r²SCAN on r²SCAN+rVV10 geometries gives a surface O atom (bonded to O and 3 Hf; 2.5 Å below the adsorbate-free surface's top heavy atom; one of 2 alike) beside reacted XeF2 (split into Xe (with no bond to the surface) and 2 × F (on Hf)) on hydroxylated m-HfO2(-111) surface with terminal OH, bridging OH and H2O coverages of 2.3, 2.3 and 2.3 nm⁻² (θ = 0.76 nm⁻²) (remark: other products may be lower; less sure, as electrons probably drifted into a level that the hole pulls down) a final-state partial charge on O from Bader analysis, including the charge of the core hole of -0.42 e.

r²SCAN on r²SCAN+rVV10 geometries gives a surface O atom (bonded to Si, and to Si of the adsorbate; level with the adsorbate-free surface's top heavy atom) beside the adsorbed product of the step O-SiMe2(OMe)* + O3 → O-SiMe(OMe)(OOOMe)* (earlier: SiMe2(OMe)2 binds at O-H and loses OMe as MeOH) on α-cristobalite SiO2(101) with 4.9 single silanols per nm² (coverage 0.61 per nm²) (remark: the product may have lower forms) an initial-state Bader charge of O (no core hole) of -1.63 e and a final-state partial charge on O from Bader analysis, including the charge of the core hole of -0.90 e.

r²SCAN gives Sc on Zr's site next to interstitial H in monoclinic ZrO2 (P21/c) (charge 0, atom: O with 1 H at 0.99 Å, 1 Sc at 2.19 Å, 2 Zr at 2.19 to 2.27 Å and 1 O at 2.60 Å, 1.0 Å from the defect) a ground-state partial charge on oxygen from Bader analysis of -1.36 e and a defect-induced change in the Bader charge on oxygen of -0.06 e.